DFT results

PBEsol, with independent particles predicts that Sn5SiO3 (P21) (gap: HSE06, wavelength: 365, period: 100, width: 30, height: 150) has a refractive index n of the film at 365 nm of 2.46 and a thin-film extinction coefficient (k) at λ = 365 nm of 2.74.
r²SCAN+rVV10 with the gap of HSE06, with independent particles predicts that HgCdAs2P2 (C2) (gap: HSE06, wavelength: 365, period: 100, width: 27, height: 150) has a refractive index n of the film at 365 nm of 3.83 and a thin-film extinction coefficient (k) at λ = 365 nm of 2.66.